Calculations on Hf(NEtMe)4 adsorbed on chlorinated monoclinic HfO2(-111), with 2.3 terminal Cl and 6.9 bridging Cl per nm² (coverage 0.76 per nm², intact) with RPBE-D3//r²SCAN+rVV10 (remark: not checked against measurements) yield an Ead (negative values indicate attraction to the surface) of -0.89 eV.
With ωB97X-D3(BJ), we obtain for the reactant complex of the gas-phase oxidative addition Rh(EtCp)(CO) + SiH2Cl2 → Rh(SiH2Cl)(EtCp)Cl(CO) (singlet) a scissile Si–Cl bond distance of 2.08 Å, a Mayer bond order of the reaction's scissile Si–Cl bond of 1.00, a rhodium–silicon distance for the bond that the reaction forms of 3.12 Å, a Mayer bond order for the rhodium–silicon bond established in the course of the reaction of 0.11, a rhodium–chlorine distance for the bond that the reaction forms of 2.43 Å and a Mayer bond order for the rhodium–chlorine bond established in the course of the reaction of 0.39.
With collision-limit rate theory on PW6B95-D3(BJ)//ωB97X-D3(BJ), we obtain for the gas-phase protolysis InCl3 + HN(CH3)2 → In(N(CH3)2)Cl2 + HCl (remark: the same calculation in ωB97M-V missed its lab check on rates; no saddle was found, and the real rate may be far lower; the pair may be trapped as a complex) an upper bound on log10 k_HPL at 100 °C (k in cm³/molecule/s) of -22.8, an upper bound on log10 k_HPL at 200 °C (k in cm³/molecule/s) of -20.1, an upper bound on log10 k_HPL at 300 °C (k in cm³/molecule/s) of -18.4 and an upper bound on log10 k_HPL at 400 °C (k in cm³/molecule/s) of -17.1.
Calculations on an In atom (bonded to 6 O; 2.64 Å from the defect) at interstitial H (charge -1; as a hydroxyl; nearest metals In at 2.5 Å, In at 2.5 Å, Ga at 2.5 Å, Ga at 2.6 Å and In at 2.6 Å) in amorphous indium gallium oxide with an atomic In:Ga ratio of 1:2 with DFT (r2SCAN) (remark: such values missed their lab check, which had only other elements; a learned potential made the glass; metals trap two of the electrons, and in HSE06 such forms are almost never as stable as charge +1) yield a ¹¹⁵In C_Q of 115 MHz and an asymmetry ηQ of the quadrupole coupling tensor of 0.40.